Simulation summary

crystal  symmetry  system  observed  method  remark  result
Ti3MnB8  P6/mmm  -  -  r²SCAN  -  crystal density 4.73 g/cm³; E_hull (compound itself excluded from the hull) 0 meV/atom; energy of cohesion 6.49 eV per atom; D(EF) 0.10 per eV per atom
Cs2CrTe2  Ibam  -  -  r²SCAN  -  crystal density 4.30 g/cm³; E_hull (compound itself excluded from the hull) -8 meV/atom; energy of cohesion 2.81 eV per atom
Ca2Ir3In  R-3m  (01-12) surface  -  r²SCAN  -  workfunction 3.6 eV
WMo2B3  Cmcm  -  -  r2SCAN+D4  -  bulk modulus 343 GPa
KBa3AgHgSb2  Pmm2  -  -  r²SCAN  -  magnetic moment per atom 0.0 μB per atom
K2NaAgAl4S8  P21/c  temperature: 300  -  Boltzmann equation in PET-MAD, on a structure that the potential relaxed and DFT didn't  -  ratio of coherences' conductivity κC to total lattice thermal conductivity at room temperature (Boltzmann equation, machine-learned force field) 57.80 %; 4ph share of the total scattering rate of heat-carrying phonons at room temperature (phonon BTE with an ML potential) 16.7 %; Λ at κ_cum/κL = 0.5 (MLP-based phonon BTE, 300 K) 1.5 nm; 300 K lattice thermal conductivity (LTC) along a from the Peierls–Boltzmann equation using a machine-learned potential 0.81 W/m·K; lattice thermal conductivity κb at room temperature from BTE calculations with an ML potential 0.75 W/m·K; κph ∥ c (300 K, BTE, ML potential) 0.56 W/m·K
PoS2  P-3m1  -  -  vdW-DF-cx  -  theoretical band gap 0.5 eV
tantalum diantimonide (TaSb2)  C2/m  (20-1)-oriented surface  -  r²SCAN  -  workfunction 4.8 eV
vanadium monosulfide (VS)  Pmmn  -  -  HSE06  -  theoretical band gap 2.2 eV
ScTaCN  P4/mmm  -  -  r²SCAN  -  bulk modulus 277 GPa
Ga4SbSi3P3N12  P-43n  (210)-oriented surface  -  r²SCAN  may be polar  E_surf 2.2 J/m^2
rock-salt calcium telluride  Fm-3m  -  density 4.33 g/cm³ (B1), cohesive energy 662 kJ/mol (heats of formation)  r²SCAN  -  crystal density 4.29 g/cm³; E_hull (compound itself excluded from the hull) -1006 meV/atom; energy of cohesion 4.10 eV per atom
Sn5Ge  Ccce  temperature: 300  -  HSE06  -  highest principal lattice thermal conductivity at room temperature from the Peierls–Boltzmann equation with the HSE06 hybrid functional 10.84 W/m·K; directionally averaged lattice thermal conductivity κL of the isotopically pure crystal at room temperature from the HSE06 phonon BTE 10.32 W/m·K; fraction of the scattering of heat-carrying phonons arising from four-phonon (4ph) processes in an HSE06 Boltzmann transport calculation at room temperature 11.8 %; Λ at κ_cum/κL = 0.5 (HSE06 phonon BTE, 300 K) 515.9 nm; κph(300 K) along a from HSE06 Boltzmann transport calculations 10.84 W/m·K; κL along b at room temperature (BTE, HSE06) 10.81 W/m·K
Lu2Sc2SiBiTe2  R-3m  -  -  r²SCAN  -  crystal density 7.45 g/cm³; E_hull (compound itself excluded from the hull) 55 meV/atom; energy of cohesion 4.62 eV per atom; D(EF) 0.27 per eV per atom
CdAlAsSe  R3m  -  -  HSE06  -  theoretical band gap 1.9 eV
ZrPt3  P63/mmc  (10-13)-oriented surface  -  r2SCAN+rVV10  -  workfunction 4.7 eV